With HSE06, we obtain for rhombohedral lutetium bismuth gold oxide (Lu16Bi15AuO48) in R3 a calculated E_gap of 1.8 eV.
With HSE06, we obtain for trigonal SrIrTeO6 in P312 a calculated E_gap of 1.8 eV.